{"compound": "bare Ir(111) slab", "system": "surface Ir atom (bonded to 9 Ir, and to O of the adsorbate; level with the adsorbate-free surface's top heavy atom; one of 2 alike) beside intact adsorbed hexafluoroacetylacetone (enol), coverage 0.98 × 10¹⁴ cm⁻²", "method": "r²SCAN+rVV10", "shortest bond length Ir-Ir [Å]": 2.66, "longest bond length Ir-Ir [Å]": 2.78, "bond length Ir-O (to the adsorbate) [Å]": 2.43}